First-principles data

Compound; Symmetry; Method; 300 K mean free path of conduction electrons [nm]
PtTl₂; Fm3̄m; phonons alone in r2SCAN, at 300 K; 12.3
TaTc; Pm3̄m; phonons alone in r2SCAN, at 300 K; 49.0